crystal	symmetry	case	theory	remark	result
In2GaPSb2	I-4m2	-2% uniaxial strain along [001]	r2SCAN	-	strain energy per atom 1.970 meV/atom; σ (uniaxial, tension positive) -1.044 GPa
CuCrO2	C2/m	+1% biaxial strain in the (001) plane, other dimensions held	CHGNet 0.3.0 (machine-learned potential)	doubtful	strain energy per atom 1.279 meV/atom; mean in-plane normal stress in the tension-positive convention 1.616 GPa
CuInAl4S8	R3m	-1% biaxial strain in the (11-20) plane	PBE	-	strain energy per atom 2.034 meV/atom; mean in-plane normal stress in the tension-positive convention -1.665 GPa
MoSSe	P-6m2	shear strain of +6.75% between the [11-20] and [1-100] directions	GFN1-xTB (tight binding)	-	strain energy per atom 13.75 meV/atom; shear stress τ 3.426 GPa
InGaSc2N4	R3m	(0001) in-plane biaxial strain of +3%, no out-of-plane cell relaxation	CHGNet 0.3.0 (machine-learned potential)	-	strain energy per atom 20.01 meV/atom; mean in-plane normal stress in the tension-positive convention 6.955 GPa
calcite-type cadmium carbonate	-	(10-10) in-plane biaxial strain of +1.5%, no out-of-plane cell relaxation	PET-OMAD-S (machine-learned potential)	-	strain energy per atom 3.312 meV/atom; mean in-plane normal stress in the tension-positive convention 2.990 GPa
InGaAl4N6	Cm	-2.25% uniaxial strain along [010]	SevenNet-l3i5 (machine-learned potential)	-	strain energy per atom 4.889 meV/atom; σ (uniaxial, tension positive) -6.058 GPa
anti-NiAs-type niobium nitride	-	biaxial ε_∥ = -2%, (11-20) plane	PET-OMAD-S (machine-learned potential)	-	strain energy per atom 14.60 meV/atom; mean in-plane normal stress in the tension-positive convention -11.37 GPa
Zr3Fe4Sb2	P-62m	under uniaxial strain of +4.5% in the [11-20] direction	PBEsol	-	strain energy per atom 14.98 meV/atom; σ (uniaxial, tension positive) 6.442 GPa
Ga3P2As	P3m1	biaxial ε_∥ = -0.8%, (0001) plane	GFN1-xTB (tight binding)	-	strain energy per atom 1.331 meV/atom; mean in-plane normal stress in the tension-positive convention -1.182 GPa
KIn2CSb	P4mm	biaxial ε_∥ = +3%, (001) plane	r2SCAN	doubtful	strain energy per atom 10.24 meV/atom
SnSiO4	Cmmm	biaxial ε_∥ = -1.5%, (010) plane	PBEsol	-	strain energy per atom 11.09 meV/atom; mean in-plane normal stress in the tension-positive convention -11.77 GPa
Ti5CN4	I4/m	(001) in-plane biaxial strain of +1.6%, no out-of-plane cell relaxation	CHGNet 0.3.0 (machine-learned potential)	-	strain energy per atom 8.785 meV/atom; mean in-plane normal stress in the tension-positive convention 9.024 GPa
CdZnS2	P3m1	(0001) in-plane biaxial strain of +2.4%, no out-of-plane cell relaxation	AM05	-	strain energy per atom 9.511 meV/atom; mean in-plane normal stress in the tension-positive convention 3.089 GPa
Mg3In3Si2	Pm	-2.4% biaxial strain in the (001) plane	PET-MAD-S 1.6 (machine-learned potential)	-	strain energy per atom 7.352 meV/atom; mean in-plane normal stress in the tension-positive convention -2.296 GPa
SnGeO4	P-421m	shear strain of +3.38% between the [100] and [001] directions	rigid-ion Morse (force field)	-	strain energy per atom 5.313 meV/atom; shear stress τ 4.733 GPa
YSc3O6	R3	+3% biaxial strain in the (11-20) plane	PBE	-	strain energy per atom 16.09 meV/atom; mean in-plane normal stress in the tension-positive convention 6.765 GPa
BaFe2Al9	P6/mmm	biaxial ε_∥ = -0.5%, (0001) plane	PBE	-	strain energy per atom 0.440 meV/atom; mean in-plane normal stress in the tension-positive convention -0.748 GPa
RuWO5	Amm2	biaxial ε_∥ = +0.75%, (100) plane	r2SCAN	doubtful: it includes the strain energy of another functional's geometry	strain energy per atom 0.422 meV/atom
NaBiO2	R-3m	+3% biaxial strain in the (10-10) plane	PBE	-	strain energy per atom 9.816 meV/atom; mean in-plane normal stress in the tension-positive convention 3.390 GPa
bismuth antimonide	R3m	(11-20) in-plane biaxial strain of +4.5%, no out-of-plane cell relaxation	PBEsol	-	strain energy per atom 33.80 meV/atom; mean in-plane normal stress in the tension-positive convention 3.310 GPa
In4PAs2Sb	R3m	(0001) in-plane biaxial strain of -2.25%, no out-of-plane cell relaxation	GFN1-xTB (tight binding)	-	strain energy per atom 11.61 meV/atom; mean in-plane normal stress in the tension-positive convention -2.991 GPa
beta-quartz silica	-	biaxial ε_∥ = -1.6%, (0001) plane	PBEsol	-	strain energy per atom 3.289 meV/atom; mean in-plane normal stress in the tension-positive convention -2.281 GPa
GaAlAs2	P-4m2	-1.5% biaxial strain in the (001) plane	r²SCAN+D3(BJ)	-	strain energy per atom 4.058 meV/atom; mean in-plane normal stress in the tension-positive convention -1.954 GPa